DFT results

FePd7 (space group #225) by r2SCAN → frequency of the lowest Γ-point optical mode (negative values denote imaginary frequencies) 58.84 cm⁻¹
MoRuCu (space group #107) by PBEsol → frequency of the lowest Γ-point optical mode (negative values denote imaginary frequencies) 172.9 cm⁻¹
Cu4In3 (space group I4/mmm) by MACE-MPA-0 (machine-learned potential) → frequency of the lowest Γ-point optical mode (negative values denote imaginary frequencies) 27.92 cm⁻¹
La2Si2O7 (lanthanum disilicate) (space group #4) by PBEsol → frequency of the lowest Γ-point optical mode (negative values denote imaginary frequencies) 42.09 cm⁻¹, mean electronic dielectric constant ε_∞ 4.353, mean long-wavelength refractive index 2.086 [expt.: La2Si2O7 (phase not stated): refractive index 1.762 (at 589 nm, greatest principal value)]